Calculated properties

[DFT (LDA)] HfSn2S5Se [Cm]: CBM effective mass = 0.82 m_e
[hybrid DFT (HSE06)] CdTe, Sn substitutional on Te, 1 in 16: calculated largest energy gap near the Fermi level = 0.397 eV, total magnetic moment per cell = 2 μB, largest local magnetic moment (spin contribution) = 0.465 μB [lab value: undoped CdTe (β, F-43m): band gap = 1.44 eV (300 K)]